DFT results

We ran HSE06 on P on N's site next to a vacancy of N in wurtzite GaN (P63mc) (charge 0, spin 1/2, about Cs symmetry, nucleus: Ga with 3 N at 1.96 to 1.97 Å and 1 Ga at 2.65 Å, 3.2 Å from the atom with the most spin) (remark: the isotropic part lacks core polarization) and found that its smallest-magnitude principal value of the ⁶⁹Ga hyperfine tensor is 473 MHz, its ⁶⁹Ga principal hyperfine coupling constant (second largest in magnitude) is 476 MHz and its largest-magnitude principal value of the ⁶⁹Ga hyperfine tensor is 558 MHz.